## K4Ba(CN2)2S in I4/mmm
r2SCAN meta-GGA results
volume: 19.5 Å³ per atom

## Ta2Au6Al in Fmmm, (100) surface
r2SCAN meta-GGA results
work function Φ: 4.96 eV

## Rb3BiO3 in P213
HSE06 hybrid DFT results
theoretical direct band gap: 4.31 eV

## KCo₇AlAs₂₄ in R3, no. 146
r2SCAN meta-GGA results
formation energy: -0.26 eV/atom

## Sr₁₁As₆O₂ in P-4m2, no. 115
G0W0 from r2SCAN (with r2SCAN's spin-orbit coupling added) results
minimum vertical band gap from one-shot GW with spin-orbit coupling: 1.96 eV
lowest direct bandgap relative to the fundamental bandgap (one-shot GW with spin-orbit interaction): 0.00 eV

## Sr2ZnO3 in Imm2
r2SCAN meta-GGA results
mass per unit volume: 5.34 g/cm3
cohesive energy per atom: 4.71 eV/atom

## HfTe₄ in P4/nbm, no. 125
r2SCAN+rVV10 results
formation energy: -0.53 eV/atom

## rock-salt SnTe in Fm-3m, (111) surface
r2SCAN+rVV10 results
specific surface energy: 0.39 J/m^2